r²SCAN+rVV10 run on Ir(111)-(2×2) with 0.25 ML of O in fcc sites, surface Ir atom (bonded to H and 9 Ir; 1.2 Å below the adsorbate-free surface's top heavy atom) beside reacted pyridine (split into C5H4N (on Ir and O) and H (on Ir)), coverage 0.98 per nm² (remark: other products may be lower) finished: bond length d(Ir-H) = 1.59 Å, minimum Ir–Ir bond length = 2.65 Å, largest bond length d(Ir–Ir) = 2.77 Å